Simulation summary

Y-substituted ZrO2 in the tetragonal P42/nmc structure (6.25% of cation sites, filled layer by layer in adjacent planes normal to the polar phase's c axis) with charge-balancing vacancies on 1.56% of the O sublattice (no external stress, supercell composition Zr30Y2O63) was studied in r2SCAN meta-GGA (remark: the same calculation in r2SCAN+rVV10 missed its lab check), where its energy difference from the polar Pca2_1 phase, E − E(Pca2_1) equals 3.6 meV per formula unit.

ZrO2:La (6.25 cat%) in the monoclinic P21/c phase with compensating V_O on 1.56% of sites (relaxed lattice parameters and positions (zero stress), one Zr30La2O63 SQS, no configurational averaging) was studied in HSE06 on r2SCAN+rVV10 geometries (remark: not checked against measurements), where its energy difference from the polar Pca2_1 phase, E − E(Pca2_1) equals -33.6 meV per formula unit.